Calculated properties

Compound	System	Method	Remark	Result
clean (0001) surface of ruthenium	surface Ru atom (bonded to H and 9 Ru, and to S of the adsorbate; 0.1 Å above the adsorbate-free surface's top heavy atom) beside reacted PhSH (split into C6H5S (on Ru) and H (on Ru)), 0.99 nm⁻² coverage	r2SCAN ΔSCF on r2SCAN+rVV10 geometries	its lab check passed, but had no case like this; other products may be lower	binding energy of the Ru 3d5/2 photoemission line (zero at the Fermi level, calibrated using one measured line) 279.77 eV; Ru 3d5/2 relative binding energy (substrate line set to zero) -0.22 eV; Ru 3d5/2 core-level shift excluding final-state screening, relative to the same line of the substrate -0.19 eV; Ru 3d5/2 core-level shift from the substrate line (final-state part only) -0.03 eV
bare (110) face of RuAl	surface Ru atom (bonded to 6 Al and 4 Ru, and to 2 Cl and Mo of the adsorbate; 0.4 Å above the adsorbate-free surface's top heavy atom) beside intact adsorbed MoOCl4, 1.00 nm⁻² coverage	PBEsol ΔSCF on r2SCAN+rVV10 geometries	its lab check passed, but had no case like this; its calibration, in a metal, may not carry over; at best metastable, as a reacted form is lower	binding energy of the Ru 3d5/2 photoemission line (zero at the Fermi level, calibrated using one measured line) 279.20 eV